{"compound": "BaPbSiS4", "space_group": "P21/m", "method": "r2SCAN+rVV10", "hole mass (at 4° from [101]) [m_e]": 1.6, "hole mass (along b) [m_e]": 1.8, "hole mass (at 12° from [10−1]) [m_e]": 7.5}
{"compound": "MgN3Ta2", "space_group": "P63/mcm", "method": "r2SCAN meta-GGA", "states at the Fermi level [per eV per atom]": 0.004}
{"compound": "LaMgPd4Ga2", "space_group": "R-3m", "method": "r2SCAN meta-GGA", "mean Bader charge (La) [e]": 1.56, "mean Bader charge (Mg) [e]": 1.60, "mean Bader charge (Pd) [e]": -0.94, "mean Bader charge (Ga) [e]": 0.30}
{"compound": "V4CoIr4", "space_group": "I4/mmm", "method": "r2SCAN meta-GGA", "field gradient Vzz (V) [×10²¹ V/m²]": -1.01, "field gradient's asymmetry (V)": 0.51, "quadrupole coupling size (V) [MHz]": 1.27, "highest NQR line (V) [MHz]": 0.264, "field gradient Vzz (Co) [×10²¹ V/m²]": 2.07, "field gradient's asymmetry (Co)": 0.00}
{"compound": "K3CeP2S8", "space_group": "P21/c", "method": "r2SCAN+rVV10", "mean Bader basin volume (K) [Å³]": 21.8, "mean Bader basin volume (Ce) [Å³]": 19.9, "mean Bader basin volume (P) [Å³]": 9.8, "mean Bader basin volume (S) [Å³]": 31.8}
{"compound": "Cd4S3Se", "space_group": "R3m", "method": "HSE06 hybrid DFT", "theoretical band gap [eV]": 1.71}
{"compound": "CuLaMnSe3", "space_group": "P21/m", "method": "r2SCAN meta-GGA", "largest spin moment within a sphere [μB]": 4.40}
{"compound": "InKO8W2", "space_group": "P-3m1", "method": "r2SCAN meta-GGA", "electron density of states mass [m_e]": 11, "effective density of conduction states at 300 K [per cm³]": 8.9e+20, "distance to the next conduction band [eV]": 0.22, "hole mass [m_e]": 3.6, "hole density of states mass [m_e]": 9.5, "effective density of valence states at 300 K [per cm³]": 7.4e+20}